DFT results

compound & space group & system & method & result \\
\hline
Cd$_3$CSe & No. 47 & - & PBE & mass per unit volume 6.461 g/cm^3; average nearest-neighbor distance 2.407 Å; cell parameter a 3.894 Å; b-axis length 4.289 Å; c-axis lattice parameter 6.589 Å; mean Se-site bond distance (CN = 4) 2.762 Å \\
Zn$_7$S$_4$Se$_3$ & No. 160 & R3m configuration, 43% heteroatomic pairs & PBEsol & mass per unit volume 4.765 g/cm^3; average nearest-neighbor distance 2.341 Å; cell parameter a 3.868 Å; c-axis lattice parameter 66.39 Å \\